With HSE, we obtain for an O vacancy near the interface of HfO2/SiO2 on Si(001) (4.6 Å into the amorphous HfO2 from interface 3, the second interface of SiO2 with HfO2, at a site bonded to 3 Hf) (remark: one site in one model; includes a wider rearrangement of the stack; not converged with the cell's size; a lower structure may be missing; this method missed its lab check) a defect level (+2/0) above EV of silicon of 0.77 eV, a CTL (+2/0) depth below the Si CBM of 0.36 eV, an E(+2/0) − EV, with EV of amorphous HfO₂ of 3.99 eV, a thermodynamic transition level (+2/0), energy below the conduction band minimum of amorphous HfO₂ of 1.56 eV, an E(+2/0) − EV, with EV of amorphous SiO₂ of 4.63 eV and a thermodynamic transition level (+2/0), energy below the conduction band minimum of amorphous SiO₂ of 2.85 eV.